First-principles data

CdCu₂O₄ (space group I4₁/a) | r2SCAN | r2SCAN-calculated ε_inf 9.68
AlCuSe₄Sn (space group I4̄) | r2SCAN | r2SCAN-calculated ε_inf 8.06